{"formula": "In-Ga-Zn oxide (amorphous, 1:1:2 metal atomic ratio)", "case": "O atom (bonded to 1 In, 1 Ga and 1 Zn; 2.63 Å from the defect) at interstitial H (charge -1; as H on metal; nearest metals Zn at 1.7 Å, Ga at 1.7 Å, Zn at 2.9 Å, Zn at 3.0 Å and In at 3.3 Å)", "xc": "HSE06 on r2SCAN geometries", "remark": "such values missed their lab check; a learned potential made the glass; usually not the lowest form at this charge; includes a lasting rearrangement of the glass", "C_Q (e²qQ/h) of ¹⁷O [MHz]": 4.84}
{"formula": "zinc-blende CdTe", "sg": "F-43m", "case": "Sn on Te's site, with the pure elements as reservoirs", "xc": "HSE06 hybrid DFT", "remark": "not checked against measurements", "formation energy in the -2 charge state with the Fermi level at the valence band maximum [eV]": 5.64}
{"formula": "H_i in the interfacial region of SiO₂ on Si(111)", "case": "2.5 Å on the Si side of interface 2, coordinated by 2 Si at charge +1 and by 1 Si at charge -1", "xc": "TASK", "remark": "one site in one model; the same calculation in HSE06 missed its lab check", "trap energy E_T − E_V for the +1/-1 transition, referenced to the Si valence band [eV]": 0.62}
{"formula": "c-BN", "case": "C(N)-Hᵢ pair, ground-state structure at each charge state q", "xc": "r2SCAN meta-GGA", "remark": "the pair may not be bound; not checked against measurements", "(-2/0) transition level above the valence band [eV]": 4.76, "shift per unit pressure of the (0/-2) defect level measured from the valence band edge, E_T − E_V [meV/GPa]": 11, "∂(E_CBM − ε(0/-2))/∂P [meV/GPa]": -7}